Calculated properties

When loss of one H atom from adsorbed CHNH to the surface, forming HCN* and H*, on Si-terminated NbSi2(10-12) is calculated with optB88-vdW//rev-vdW-DF2 (remark: not checked against measurements), the reaction energy with each species adsorbed separately is -0.30 eV.
We ran r2SCAN+rVV10//rev-vdW-DF2 on the dissociation step CHNH(a) → CH(a) + NH(a) on the Si-terminated (10-11) slab of hexagonal MoSi2 (remark: not checked against measurements) and found that its reaction energy with each species adsorbed separately is -0.46 eV.